Calculated properties

Within r2SCAN+rVV10 and r2SCAN, orthorhombic yttrium gold selenide YAuSe2 [Pmn2_1, #31] is found to have an elastic stiffness C11 of 70.7 GPa, an elastic stiffness C12 of 42.7 GPa, an elastic stiffness C13 of 35.3 GPa, an elastic stiffness C22 of 69.8 GPa, an elastic stiffness C23 of 52.3 GPa and an elastic stiffness C33 of 71.2 GPa.

cubic titanium iron ruthenium germanide TiFeRuGe [F-43m, #216] was studied in r²SCAN, where its elastic stiffness C11 equals 415 GPa, its elastic stiffness C12 equals 149 GPa and its elastic stiffness C44 equals 127 GPa.

orthorhombic SrGeOSe2 [P2_12_12_1, #19] was studied in r²SCAN, where its elastic stiffness C44 equals 22.9 GPa, its elastic stiffness C55 equals 23.0 GPa and its elastic stiffness C66 equals 16.4 GPa.

Within r²SCAN, Cu2Ga2SeS3 [C2] is found to have an elastic stiffness C44 of 50.4 GPa, an elastic stiffness C55 of 33.1 GPa, an elastic stiffness C66 of 52.0 GPa, an elastic stiffness C15 of -13.2 GPa, an elastic stiffness C25 of 0.4 GPa and an elastic stiffness C35 of 14.6 GPa.

Bi3TiSbO9 [P21] was studied in r²SCAN, where its elastic stiffness C11 equals 187 GPa, its elastic stiffness C12 equals 26.2 GPa, its elastic stiffness C13 equals 58.6 GPa, its elastic stiffness C22 equals 165 GPa, its elastic stiffness C23 equals 40.5 GPa and its elastic stiffness C33 equals 115 GPa.

Within r²SCAN, cristobalite-type boron arsenate [I-4, #82] is found to have an elastic stiffness C16 of 0.1 GPa.

tetragonal indium aluminum phosphide InAlP2 [P-4m2, #115] was studied in r²SCAN, where its elastic stiffness C11 equals 145 GPa, its elastic stiffness C12 equals 33.8 GPa, its elastic stiffness C13 equals 60.4 GPa, its elastic stiffness C33 equals 114 GPa, its elastic stiffness C44 equals 54.1 GPa and its elastic stiffness C66 equals 28.4 GPa.

orthorhombic zinc nitride fluoride [Pna2_1, #33] was studied in r²SCAN, where its elastic stiffness C44 equals 24.5 GPa, its elastic stiffness C55 equals 26.3 GPa and its elastic stiffness C66 equals 16.9 GPa.

Within r²SCAN, monoclinic Ga2SeS2 [Cc, #9] is found to have an elastic stiffness C46 of -2.1 GPa.

Within r2SCAN+rVV10 and r2SCAN, C10H24BrN2NaO5 [C2] is found to have an elastic stiffness C46 of -0.6 GPa.

Within r²SCAN, Ga2SnO4 [Ama2] is found to have an elastic stiffness C44 of 5.3 GPa, an elastic stiffness C55 of 37.6 GPa and an elastic stiffness C66 of 27.6 GPa.

monoclinic Mg2MoO7Se [P2_1, #4] was studied in r²SCAN, where its elastic stiffness C46 equals 5.7 GPa.

Within r2SCAN+rVV10 and r2SCAN, monoclinic Al3AsSe3 [Cm, #8] is found to have an elastic stiffness C46 of 6.2 GPa.

orthorhombic yttrium oxytungstate [P2_12_12_1, #19] was studied in r²SCAN, where its elastic stiffness C44 equals 64.1 GPa, its elastic stiffness C55 equals 63.7 GPa and its elastic stiffness C66 equals 71.0 GPa.

tetragonal barium magnesium disilicate was studied in r²SCAN, where its elastic stiffness C11 equals 147 GPa, its elastic stiffness C12 equals 65.9 GPa, its elastic stiffness C13 equals 63.3 GPa, its elastic stiffness C33 equals 137 GPa, its elastic stiffness C44 equals 44.7 GPa and its elastic stiffness C66 equals 50.8 GPa.

Within r2SCAN and PBEsol+U, cubic nickel gallium chromium sulfide NiGaCr4S8 [F-43m, #216] is found to have an elastic stiffness C11 of 155 GPa, an elastic stiffness C12 of 63.0 GPa and an elastic stiffness C44 of 52.3 GPa.

Within r2SCAN+rVV10 and r2SCAN, monoclinic C12H6N4O2Zn [Pc, #7] is found to have an elastic stiffness C46 of -11.3 GPa.

Within r2SCAN+rVV10 and r2SCAN, tetragonal magnesium gallium telluride MgGa2Te4 [I-4, #82] is found to have an elastic stiffness C11 of 46.2 GPa, an elastic stiffness C12 of 19.6 GPa, an elastic stiffness C13 of 27.8 GPa, an elastic stiffness C33 of 47.7 GPa, an elastic stiffness C44 of 26.2 GPa and an elastic stiffness C66 of 20.7 GPa.

monoclinic InAs3O9 [Cc, #9] was studied in r²SCAN, where its elastic stiffness C46 equals 0.3 GPa.

Within r2SCAN+rVV10 and r2SCAN, tetragonal magnesium cadmium telluride MgCdTe2 [I-42d, #122] is found to have an elastic stiffness C11 of 50.8 GPa, an elastic stiffness C12 of 35.3 GPa, an elastic stiffness C13 of 35.4 GPa, an elastic stiffness C33 of 51.4 GPa, an elastic stiffness C44 of 18.9 GPa and an elastic stiffness C66 of 18.8 GPa.

Mg3CdTe4 [P-4m2] was studied in r2SCAN+rVV10 and r2SCAN, where its elastic stiffness C11 equals 61.4 GPa, its elastic stiffness C12 equals 23.6 GPa, its elastic stiffness C13 equals 34.3 GPa, its elastic stiffness C33 equals 49.5 GPa, its elastic stiffness C44 equals 18.7 GPa and its elastic stiffness C66 equals 7.9 GPa.

Within r²SCAN, trigonal lithium strontium orthosilicate [P3_121, #152] is found to have an elastic stiffness C11 of 170 GPa, an elastic stiffness C12 of 53.6 GPa, an elastic stiffness C13 of 55.1 GPa, an elastic stiffness C33 of 202 GPa, an elastic stiffness C44 of 63.4 GPa and an elastic stiffness C14 of 8.3 GPa.

InAl2N3 [Cmc21] was studied in r²SCAN, where its elastic stiffness C11 equals 343 GPa, its elastic stiffness C12 equals 128 GPa, its elastic stiffness C13 equals 102 GPa, its elastic stiffness C22 equals 335 GPa, its elastic stiffness C23 equals 103 GPa and its elastic stiffness C33 equals 334 GPa.

Within r2SCAN+U and HSE06, monoclinic scandium indium chromium fluoride ScInCrF6 [C2, #5] is found to have an elastic stiffness C44 of 10.4 GPa, an elastic stiffness C55 of 8.9 GPa, an elastic stiffness C66 of 10.0 GPa, an elastic stiffness C15 of 3.0 GPa, an elastic stiffness C25 of -4.9 GPa and an elastic stiffness C35 of -0.5 GPa.

Within r²SCAN, rhombohedral zinc gallium selenide Zn3Ga2Se6 [R3, #146] is found to have an elastic stiffness C15 of 0.0 GPa.

Within r2SCAN+rVV10 and r2SCAN, monoclinic GeAsP [P2_1, #4] is found to have an elastic stiffness C44 of 27.8 GPa, an elastic stiffness C55 of 26.4 GPa, an elastic stiffness C66 of 62.0 GPa, an elastic stiffness C15 of -0.2 GPa, an elastic stiffness C25 of 0.5 GPa and an elastic stiffness C35 of 1.2 GPa.

Within r2SCAN+rVV10 and HSE06, MFM-300(V) (C16H8O10V2) is found to have an elastic stiffness C11 of 45.6 GPa, an elastic stiffness C12 of 43.9 GPa, an elastic stiffness C13 of 22.1 GPa, an elastic stiffness C33 of 116 GPa, an elastic stiffness C44 of 23.0 GPa and an elastic stiffness C66 of 6.5 GPa.

BaAg2F8 [I-4] was studied in r²SCAN, where its elastic stiffness C16 equals -3.0 GPa.

Within r²SCAN, tetragonal ScBa2O3F [I4mm, #107] is found to have an elastic stiffness C11 of 171 GPa, an elastic stiffness C12 of 63.8 GPa, an elastic stiffness C13 of 60.3 GPa, an elastic stiffness C33 of 145 GPa, an elastic stiffness C44 of 35.0 GPa and an elastic stiffness C66 of 67.1 GPa.

rhombohedral magnesium zinc sulfide MgZnS2 [R3m, #160] was studied in r²SCAN, where its elastic stiffness C11 equals 111 GPa, its elastic stiffness C12 equals 49.0 GPa, its elastic stiffness C13 equals 42.0 GPa, its elastic stiffness C33 equals 122 GPa, its elastic stiffness C44 equals 21.5 GPa and its elastic stiffness C14 equals -10.1 GPa.

tetragonal SnBe2SiP4 [I-4, #82] was studied in r²SCAN, where its elastic stiffness C16 equals 0.5 GPa.

orthorhombic zinc diphosphide [Pna2_1, #33] was studied in r²SCAN, where its elastic stiffness C44 equals 66.7 GPa, its elastic stiffness C55 equals 49.2 GPa and its elastic stiffness C66 equals 48.8 GPa.